Calculated properties

HSE06 (relaxed in HSE06) run on F on O's site in amorphous InGaZnO4 of low density (4.75 g/cm³), at an O site originally bonded to Zn at 1.95 Å, Zn at 2.00 Å, Zn at 2.05 Å, In at 2.06 Å (remark: a learned potential made the glass; not checked against measurements; one site in one model) finished: reaction energy for filling the oxygen vacancy with ½F2 (charge state 0 → +1, Fermi level at the CBM, negative if favorable) = -4.27 eV, reaction energy for filling the oxygen vacancy with ½F2 (charge state +2 → +1, Fermi level at the CBM, negative if favorable) = -4.69 eV